Computed values

hydroxylated (-111) face of monoclinic-phase ZrO2 bearing 4.5 bridging OH groups per square nanometer, surface Zr atom (bonded to 6 O, and to F of the adsorbate; 1.6 Å below the adsorbate-free surface's top heavy atom) beside intact adsorbed BF3, surface concentration Γ = 0.75 nm⁻² by PBEsol ΔSCF on r2SCAN+rVV10 geometries (remark: its lab check passed, but had no case like this; its calibration, in a metal, may not carry over; a bond of the surface opens; less sure for a transition metal in a compound) -> Zr 3d5/2 binding energy (referenced to the vacuum level of the adsorbate-free surface, calibrated to one measured line) 186.03 eV
(0001)-oriented wurtzite-phase ZnO, surface-hydroxylated to 5.6 bridging OH groups/nm², Zr atom (in C9H17N2Zr; bonded to 2 N and 5 C, and to 2 O of the surface) of the adsorbed product of the step O-H* + ZrCp(NMe2)3 → O-Zr(C5H5)(NMe2)2* + HNMe2, surface concentration Γ = 0.92 nm⁻² by r2SCAN ΔSCF on r2SCAN+rVV10 geometries (remark: its lab check passed, but had no case like this; the slab has an unscreened polarization field; the slab's own field lowers the top's lines by roughly 0.2 eV against the substrate's; its calibration, in a metal, may not carry over; the product may have lower forms; less sure for a transition metal in a compound) -> Zr 3d5/2 binding energy (referenced to the vacuum level of the adsorbate-free surface, calibrated to one measured line) 183.86 eV